Calculated properties

crystal; space group; functional; remark; enthalpy of formation [eV atom⁻¹]; observed
cubic LuPd3; Pm-3m; PBEsol; -; -0.94; -
GeSc2SeTe3; R3m; rVV10; doubtful: it includes the strain energy of another functional's geometry; -0.37; -
tetragonal F4KMnRb; P4/mmm; PBE+U; -; -3.00; -
hexagonal GeOScTa; P-6m2; MACE-MPA-0 (machine-learned potential); -; -1.36; -
α-Mg3Bi2; P-3m1; PW91; -; -0.24; formation enthalpy = -36.5 kcal/mol
orthorhombic MgO5Sn2; Cmcm; SevenNet-0 (machine-learned potential); -; -1.93; -
orthorhombic Fe3IrNi5Pt3; Pmmm; revPBE; doubtful: it includes the strain energy of another functional's geometry; -0.07; -
monoclinic GaSb3SeTe5; Pm; LDA; -; -0.15; -